Ta3As2P in No. 63 / PBEsol / mean nearest-neighbour (NN) distance of phosphorus for a coordination number of 6: 2.537 Å
TaNbAs2SbP in No. 8 / PBEsol / mean nearest-neighbour (NN) distance of phosphorus for a coordination number of 6: 2.727 Å / mean nearest-neighbour (NN) distance of antimony for a coordination number of 6: 2.772 Å